Formula, Symmetry, Case, Functional, Result
MnGaGeO5, Pnnm, -, r²SCAN+U, theoretical density 4.53 g cm⁻³; energy relative to the most stable decomposition products -9 meV per atom
Zn3BeTe4, I-42m, -, G0W0 with spin-orbit coupling, calculated bandgap 2.83 eV
Gd4Ga2O9, P21/c, -, hybrid DFT (HSE06), calculated minimum vertical gap between the valence and conduction bands 5.23 eV; calculated SOC-corrected band gap 5.21 eV
Pd7Te, Fm-3m, -, DFT (r2SCAN), "hyperbolic bandwidth 0.00 eV; CIE 1976 a,b chroma 7; perceptual lightness L* 84; a* -2; b* component in CIE L*a*b* color space 7; minimum ħω_p over polarizations 2.73 eV"
ScMn2Pd9, P4/mmm, (111) surface, DFT (r2SCAN), surface energy γ 1.73 J m⁻²
ThRu2Ge2, I4/mmm, -, DFT (r2SCAN), second-largest principal plasma energy ħω_p as a fraction of the largest 0.57; integrated solar absorptance A_sol of an optically flat surface 51 %; visible light transmittance of a film 10 nm thick 26 %; plasmonic figure of merit −ε′/ε″ at 633 nm 0.00; reflectance at 633 nm 45 %; variation of reflectance R with polarisation at 633 nm 17 points
Sc4O, Cmce, -, r²SCAN+rVV10, theoretical density 3.39 g cm⁻³; energy relative to the most stable decomposition products 21 meV per atom; cohesive energy Ec 5.23 eV/atom; electronic DOS g(EF) 0.79 per eV per atom
B1 potassium hydride, -, -, "AMSET without the carriers' screening of phonons (r²SCAN's bands fitted to HSE06's, with spin-orbit coupling)", "relative contribution of polar optical phonons to electron scattering in the pure crystal at 900 K 96 %; ratio of the maximum n-type power factor along the best axis to the worst-axis power factor at the same carrier concentration (AMSET, 900 K) 1.0; peak n-type thermoelectric power factor S²σ at 900 K along the most favorable axis, from AMSET 7.3 μW/(cm K²); n-type electrical conductivity from AMSET at a carrier density of 10¹⁹ cm⁻³ and T = 900 K 10 S/cm; μn from AMSET at 900 K and 10¹⁹ electrons/cm³ 6 cm²/Vs"